Compound; System; Theory; Remark; Result
bare (10-10) face of AlN; "surface N atom (bonded to 3 Al, and to N of the adsorbate; 0.1 Å below the adsorbate-free surface's top heavy atom) beside intact adsorbed N2O, θ = 1.08 nm⁻²"; r²SCAN ΔSCF on r²SCAN+rVV10 geometries; its lab check passed, but had no case like this; "N 1s binding energy (referenced to the vacuum level of the adsorbate-free surface, calibrated to one measured line) 402.58 eV; ΔE_B(N 1s) relative to the substrate line 1.47 eV; N 1s core-level shift excluding final-state screening, relative to the same line of the substrate 1.03 eV; N 1s XPS shift due to final-state effects, measured from the substrate's own peak 0.44 eV"
adsorbate-free β-Si₃N₄(0001); "N atom (in C2H8NSi; bonded to 2 C and Si, and to Si of the surface) of reacted SiH3(NMe2) (split into C2H8NSi (on N and Si) and H (on Si)), θ = 0.67 nm⁻²"; PBEsol ΔSCF on r²SCAN+rVV10 geometries; "its lab check passed, but had no case like this; the surface is metastable, as it has a lower form; other products may be lower"; "N 1s binding energy (referenced to the vacuum level of the adsorbate-free surface, calibrated to one measured line) 406.30 eV; ΔE_B(N 1s) relative to the substrate line 3.49 eV"